First-principles data

Task: estimate the rev-vdW-DF2 result for Na3Ag3Sb2 (space group R-3m) (remark: doubtful: the gap is so narrow that the bands may be inverted).
Answer: electron effective mass 0.23 mₑ